Calculations on Si-doped HfO2 (isolated dopant, Δμ(O) = −1.8 eV) with VASP (HSE06 single points, Freysoldt) yield a relaxation energy (1st e⁻) of 2.01 eV, a photoionization energy of the first trapped electron of 2.79 eV, a defect correlation energy U of 0.272 eV and a binding energy of 0.000 eV.